Computed values

1. RuPtNi2Al4 (space group P4mm), neutral Pt vacancy, 32-atom cell, from the pure elements: DFT-HSE06 (remark: doubtful: it includes the strain energy of another functional's geometry) formation energy 2.11 eV
2. Cd2 Mg1 S1 Te3 Zn1 (space group Cm): PET-OMAD-S (machine-learned potential) volume 29.7 Å³ per atom
3. Mg-Y-Au compound Mg₂YAu (space group F-43m): DFT-r2SCAN (remark: doubtful: the k-mesh, or the interpolation on it, may be too coarse) density of states within about 0.4 eV of the Fermi level 0.458 states/eV per atom
4. Mg-Zn-Ga compound Mg₃Zn₈Ga (space group Cm), neutral interstitial B atom, calculated in a cell of 36 atoms: HSE12 density of states within about 0.4 eV of the Fermi level 0.223 states/eV per atom
5. CsCl-type LaTl (space group Pm-3m): DFT-HSE06 density of states within about 0.4 eV of the Fermi level 0.589 states/eV per atom
6. Cs4Bi2O5 (space group Cm): MACE-MPA-0+D3(BJ) (machine-learned potential) volume 28.4 Å³ per atom
7. ScW (space group P4/nmm): DFT-HSE06 computed band gap 0.00 eV
8. Sr2NiAuAl4 (space group Pm): vdW-DF2 computed band gap 0.00 eV
9. cesium lithium manganese telluride (CsLiMnTe₂) (space group I-4m2), neutral interstitial Li, calculated in a cell of 45 atoms: DFT-HSE06 (remark: not the ground state) computed widest gap near the Fermi level 2.041 eV, computed gap between filled and empty levels 0.178 eV, net spin moment of the cell 44 μB, largest spin moment on one atom 4.613 μB
10. Sc4HfPd5 (space group P4/mmm), (101) surface, 12.8 Å film: DFT-r2SCAN mean distance to the nearest neighbour 2.747 Å, distance between the film's outermost nuclei 12.09 Å, shortest distance between two atoms 2.683 Å
11. Fe2C (space group Pbcm), (010) surface, 9.7 Å film: DFT-r2SCAN mean distance to the nearest neighbour 1.918 Å, distance between the film's outermost nuclei 9.195 Å, shortest distance between two atoms 1.821 Å
12. AgCu4Al3 (space group P3m1): DFT-PBEsol density of states within about 0.2 eV of the Fermi level 0.288 states/eV per atom